Computed values

amorphous InGaZnO_x (In/Ga/Zn molar ratio 1/3/6), Ga atom (bonded to 4 O; 2.48 Å from the defect) at an O vacancy holding two H (charge 0; as two H on metals; the missing O was bonded to 1 In, 1 Ga and 2 Zn; nearest metals Ga at 1.8 Å, Zn at 1.8 Å, Zn at 2.5 Å, In at 2.9 Å and Zn at 3.5 Å) | r²SCAN (remark: not checked against measurements; a learned potential made the glass; includes a lasting rearrangement of the glass; with the core hole its sign may differ) | Ga 1s XPS binding energy shift (initial-state approximation) referenced to the mean of all Ga sites in the defect-free film -0.03 eV | initial-state chemical shift of the Ga 1s XPS binding energy from the same atom's defect-free value -0.30 eV
reaction [Pd(H2O)4]²⁺(aq) + Cl⁻(aq) ⇌ [PdCl(H2O)3]⁺(aq) + H2O | DLPNO-CCSD(T)/CBS//B3LYP-D4 plus ωB97M-V/SMD solvation with no outer waters (remark: the same calculation in ωB97M-V/SMD missed its lab check; the method's mean absolute error on like measurements is 9.5 log units) | log10 of the association constant at 25 °C 19.5